At the GFN1-xTB (tight binding) level, B5P3As2 (Imm2) shows a bulk modulus of 160 GPa.
According to PBEsol, a freestanding sheet of NbHfS4 (P2/m) (1 layer) (remark: doubtful: it includes the strain energy of another functional's geometry) has an energy of formation of -1.30 eV/atom.
At the PBE level, an Al dopant on a Si site (Al_Si) in Pt2Si (I4/mmm) (1 in 8) (remark: doubtful: it includes the strain energy of another functional's geometry) shows a substitution energy of -0.64 eV.
At the WC level, NiPd2Sb4 (Cm) shows an energy of formation of -0.22 eV/atom.
At the PBE level, the (11-20) surface of TiMoNH (R3m) (4.4 Å film) shows a density of states within about 0.2 eV of the Fermi level of 0.594 states/eV per atom.
At the PBEsol level, NbTaNa2O6 (R3) (remark: doubtful: it includes the strain energy of another functional's geometry) shows an energy of mixing from NaNbO3 and NaTaO3 in the R-3 structure of 0.985 meV/atom.
At the PBE level, the (0001) surface of hcp Cd (P63/mmc) (7.9 Å film) shows a mean distance to the nearest neighbour of 3.020 Å, a distance between the film's outermost nuclei of 5.640 Å and a shortest distance between two atoms of 3.020 Å.
According to SevenNet-l3i5 (machine-learned potential), a neutral Sb vacancy in BSb (F-43m) (32-atom cell, B-rich) has a defect formation energy of 4.89 eV.
At the PBE level, AuPtNb6 (Pm-3) shows a volume of 17.6 Å³/atom.
At the HSE06 level, the (11-20) surface of delafossite CuInO2 (R-3m) (10.1 Å film) shows an ionization energy of 5.45 eV.
According to WC, L10 ZnNi has a density of states within about 0.2 eV of the Fermi level of 0.313 states/eV per atom.
At the PBEsol level, an O dopant on a N site (O_N) (next to 6 Sc) in ordered Sc0.8In0.2N (C2/m) (1 in 15) shows a substitution energy of -2.72 eV.
According to PBE, ordered Hf0.5Ti0.5Si (P21/m) has an energy of formation of -0.77 eV/atom.
According to PBEsol, AlPO4 (I-4) has a lattice constant a of 5.052 Å and a lattice constant c of 7.418 Å.
According to r2SCAN, the (10-10) surface of HfCr2 (P63/mmc) (13.0 Å film) has a surface energy of 2.84 J/m2.
At the HSE06 level, AlScY2N4(11-20) surface (R3m) (8.2 Å film) shows a computed smallest direct gap of 1.595 eV.
Measurements on Sb2Se3 (Pnma) find an electron affinity of 4.15 eV. According to LDA, a freestanding sheet of orthorhombic Sb2Se3 (Pnma) (2 layers) has an electron affinity of 4.42 eV.
In experiments on bulk Ga2O3 (β, C2/m), the optical gap is 4.7 eV (single crystal, (100) face, UV transmission). According to HSE06@PBE, beta-Ga2O3(100) surface (11.9 Å film) has a computed band gap of 3.95 eV.
At the HSE06@PBE level, ordered WS0.25Se1.75 (Cm) shows a computed smallest direct gap of 1.837 eV.
According to LDA, an Ag dopant on a Li site (Ag_Li) in Hg3Li (P63/mmc) (1 in 6) has a lattice constant a of 6.163 Å, a lattice constant c of 4.718 Å, a mean distance from the doped site to its 12 nearest neighbours of 3.023 Å and a change in volume per atom of 0.421 %.
At the PBE level, the (10-10) surface of TiCuSb (P63/mmc) (7.8 Å film) shows a mean distance to the nearest neighbour of 2.666 Å, a distance between the film's outermost nuclei of 6.554 Å and a shortest distance between two atoms of 2.523 Å.
In experiments on undoped SiO2 (hexagonal, P3121), the band gap is 8.9 eV (direct). At the HSE06@PBE level, a neutral Si vacancy (V_Si) in alpha-quartz SiO2 (P3121) (27-atom cell) shows a computed widest gap near the Fermi level of 3.981 eV, a computed gap between filled and empty levels of 0.987 eV, a net spin moment of the cell of 4 μB and a largest spin moment on one atom of 0.583 μB.
At the r2SCAN level, Zn2HgMgS4 (Pm) shows a density of 4.604 g/cm³, a mean distance to the nearest neighbour of 2.372 Å, a mean distance from Hg to its 4 nearest neighbours of 2.529 Å and a mean distance from Mg to its 4 nearest neighbours of 2.426 Å.
According to PET-OMat-S (machine-learned potential), ordered AlAs0.75P0.25 (P63mc) has an elastic constant C44 of 35.87 GPa, a highest zone-centre vibration of the computed cell of 399.3 cm⁻¹ and an energy of mixing from AlAs and AlP in the P63mc structure of 2.497 meV/atom.